Simulation summary

According to r²SCAN+U, MgCoSnO4 (Imma) (at 600 K) has a phonon frequency at which cumulative κ_lat reaches 50% of the total of 64 1/cm and a phonon frequency at which cumulative κ_lat reaches 90% of the total of 162 1/cm. At the r²SCAN level, AgCu3F7 (P-1) shows a root-mean-square displacement of Ag along one axis at 298 K of 0.137 Å, a root-mean-square displacement of Cu along one axis at 298 K of 0.117 Å and a root-mean-square displacement of F along one axis at 298 K of 0.128 Å. According to HSE06 + SOC, electrons as charge carriers in LiZnPO4 (Pna2_1) has a (PF/τ)_max (300 K) of 3.0 ×10¹⁰ W/(m K² s), a (PF/τ)_max (600 K) of 8.4 ×10¹⁰ W/(m K² s) and a (PF/τ)_max (900 K) of 16 ×10¹⁰ W/(m K² s). At the r²SCAN level, LiTaO2 (P6_3/mmc) (at 300 K) shows a frequency at 50% cumulative lattice thermal conductivity for 100 nm grains of 166 1/cm and a frequency at 90% cumulative lattice thermal conductivity for 100 nm grains of 239 1/cm. At the HSE06 + SOC level, valence-band holes in MgSiF6 (R-3) (remark: The holes are so heavy that they may hop rather than move in bands, which the calculation assumes) shows a Seebeck coefficient (1e+18 cm⁻³ doping, 300 K) of 855 μV/K, a Seebeck coefficient (1e+19 cm⁻³ doping, 300 K) of 657 μV/K, a Seebeck coefficient (1e+20 cm⁻³ doping, 300 K) of 459 μV/K and a Seebeck coefficient (1e+21 cm⁻³ doping, 300 K) of 266 μV/K. According to HSE06 + SOC, AgBiZnO4 (Imma) has an intrinsic carrier concentration at 300 K of 3.8e+16 cm⁻³, an intrinsic carrier concentration at 600 K of 3.9e+18 cm⁻³ and an intrinsic carrier concentration at 900 K of 2.2e+19 cm⁻³. According to r²SCAN, Ga8BiAs7 (F-43m) (remark: without LO-TO splitting) has a maximum zone-center phonon frequency (no LO-TO splitting) of 256 1/cm. According to r²SCAN, Ag2AlBO4 (I-4) (at 600 K) has a κL ∥ a (within one 100 nm grain) of 1.6 W/m·K, a lattice thermal conductivity κL of an individual 100 nm crystallite along the b axis of 1.6 W/m·K and a lattice thermal conductivity κL of an individual 100 nm crystallite along the c axis of 1.5 W/m·K. According to r²SCAN+rVV10, CuGaGeTe4 (I-4) (at 600 K) has a lattice thermal conductivity κL in the a direction of 2.4 W/m·K, a b-direction phonon thermal conductivity kph of 2.4 W/m·K and a phonon thermal conductivity parallel to c of 2.2 W/m·K. According to HSE06 + SOC, valence-band holes in hexagonal BaBr2 has a Seebeck coefficient (1e+18 cm⁻³ doping, 600 K) of 720 μV/K, a Seebeck coefficient (1e+19 cm⁻³ doping, 600 K) of 521 μV/K, a Seebeck coefficient (1e+20 cm⁻³ doping, 600 K) of 324 μV/K and a Seebeck coefficient (1e+21 cm⁻³ doping, 600 K) of 135 μV/K. According to r²SCAN+rVV10, TlBiSe2 (R-3m) has a formation enthalpy of -0.51 eV per atom. At the r²SCAN level, CuInSnS4 (Imma) (at 300 K) shows a third-order force as a percentage of the second-order force for classical thermal displacements of 19, a four-phonon percentage of the total scattering rate of heat-carrying phonons of 10 and a 100 × κC/(κP + κC) of 5. According to r²SCAN + SOC, electrons as charge carriers in TmMgGa (P-62m) (remark: The undoped crystal's own electrons and holes change the coefficient by 10 μV/K or more up to 10²¹ per cm³ at 300 K, up to 10²¹ at 600 K and up to 10²¹ at 900 K, and the second set's often at heavier doping and lower temperature too. Those values hang on the overlap, and on giving electrons and holes the same relaxation time. r2SCAN can close a real gap. In the DFT code and without spin-orbit coupling, HSE06 gives these bands no gap) has a Seebeck coefficient (1e+18 cm⁻³ doping, 600 K) of -34 μV/K, a Seebeck coefficient (1e+19 cm⁻³ doping, 600 K) of -34 μV/K, a Seebeck coefficient (1e+20 cm⁻³ doping, 600 K) of -36 μV/K and a Seebeck coefficient (1e+21 cm⁻³ doping, 600 K) of -43 μV/K. According to r²SCAN, SrMg2Al2N4 (Cm) has a refractive index for polarisation parallel to the b-axis of 2.159, an index of refraction (polarization at polar angle 34° from z, azimuth 180° from x) of 2.206 and an index of refraction (polarization at polar angle 56° from z, azimuth 0° from x) of 2.223. At the HSE06 level, ScSbS3 (P2_1/m) shows a high-frequency dielectric constant of 7.56, a refractive index of 2.75, a birefringence Δn of 0.654, a reflectivity below the band gap of 0.218 and an electronic polarizability αe of 19.0 Å³ per formula unit. According to r²SCAN, SrBi2TiO6 (R3) has a spontaneous polarization of 109 μC/cm², a ferroelectric switching barrier (upper bound) of 119 meV atom⁻¹, a polar double-well depth (upper bound) of -9.9 meV atom⁻¹, an upper bound on the theoretical polarization switching field of 46.0 MV/cm and an energy of the nonpolar reference structure relative to the polar phase of -9.9 meV atom⁻¹.